Computed values

Mg3Zn2S3Se2 (R3m), -0.75% uniaxial strain along [1-100] | SevenNet-0 (machine-learned potential) | energy relative to the unstrained cell 0.253 meV/atom | uniaxial stress, positive in tension -0.460 GPa
layered NbLiO$_2$, under uniaxial strain of +3% in the [11$\bar{2}$0] direction | PET-MAD-S 1.6+D3(BJ) (machine-learned potential) | energy relative to the unstrained cell 8.752 meV/atom | uniaxial stress, positive in tension 9.768 GPa
K2NiF4-type Ca$_2$SiO$_4$, (100) biaxial strain, ε = -1% | PET-OMat-S (machine-learned potential) | energy relative to the unstrained cell 2.026 meV/atom | mean in-plane stress, positive in tension -3.004 GPa
MgPt2In (I4/mmm), -1.5% biaxial strain in the (001) plane | SevenNet-l3i5 (machine-learned potential) | energy relative to the unstrained cell 3.863 meV/atom | mean in-plane stress, positive in tension -2.590 GPa
TlAsF6 (R-3), +3% biaxial strain in the (11-20) plane | r²SCAN | energy relative to the unstrained cell 2.973 meV/atom | mean in-plane stress, positive in tension 0.955 GPa
kesterite ZnCu$_2$GeS$_4$ (I$\bar{4}$), (110) biaxial strain, ε = -3% | rev-vdW-DF2 | energy relative to the unstrained cell 15.23 meV/atom | mean in-plane stress, positive in tension -4.279 GPa
LaCo2B2 (I4/mmm), -3% biaxial strain in the (001) plane, other dimensions held | MACE-MPA-0 (machine-learned potential) | energy relative to the unstrained cell 30.42 meV/atom | mean in-plane stress, positive in tension -13.68 GPa
PbCd2S3 (Imm2), +4.5% uniaxial strain along [001] | MACE-MPA-0 (machine-learned potential) | energy relative to the unstrained cell 2.826 meV/atom | uniaxial stress, positive in tension 0.771 GPa
rock-salt BaTe, (001) biaxial strain, ε = +0.75% | DFT-LDA | energy relative to the unstrained cell 1.413 meV/atom | mean in-plane stress, positive in tension 0.737 GPa
Sc$_2$CS (R3m), (0001) biaxial strain, ε = +1% | vdW-DF | energy relative to the unstrained cell 2.261 meV/atom | mean in-plane stress, positive in tension 2.679 GPa
Ga$_4$P$_2$AsSb (P3m1), under uniaxial strain of -2% in the [1$\bar{1}$00] direction | CAM-B3LYP | energy relative to the unstrained cell 4.042 meV/atom | uniaxial stress, positive in tension -2.848 GPa
ordered AlP$_{0.5}$As$_{0.5}$ (P3m1), (0001) biaxial strain, ε = +2.4% | GFN1-xTB (tight binding) | energy relative to the unstrained cell 10.87 meV/atom | mean in-plane stress, positive in tension 3.216 GPa
CuPN$_2$ (I$\bar{4}$2d), +2.4% [001] uniaxial strain, lateral dimensions fixed | PET-OMat-S (machine-learned potential) | energy relative to the unstrained cell 5.226 meV/atom | uniaxial stress, positive in tension 7.130 GPa
CuAu-ordered CuInS2 (P-4m2), -1% biaxial strain in the (001) plane | GGA-PBEsol | energy relative to the unstrained cell 1.020 meV/atom | mean in-plane stress, positive in tension -0.800 GPa
beta-Ga$_2$O$_3$ (C2/m), (010) biaxial strain, ε = +1.5% | GGA-PBEsol | energy relative to the unstrained cell 4.791 meV/atom | mean in-plane stress, positive in tension 5.039 GPa
ZnCuPdLa (R3m), (11$\bar{2}$0) biaxial strain, ε = -3.6% | r²SCAN (remark: doubtful: two programs disagree under PBEsol) | energy relative to the unstrained cell 21.02 meV/atom